DFT results

HSE06 run on Ti2Al2Hf2C5 (R-3m), neutral vacant Hf site (Va_{Hf}), 33-atom simulation cell (remark: doubtful: the average over energy may be far from the value at the Fermi level itself, and can even change the other way) finished: density of states within about 0.4 eV of the Fermi energy = 0.166 states/eV per atom
r²SCAN+SOC run on Zr6C3N2 (C2/m), neutral vacant C site (Va_{C}) (site 1 of 2), 33-atom simulation cell finished: density of states within about 0.4 eV of the Fermi energy = 0.359 states/eV per atom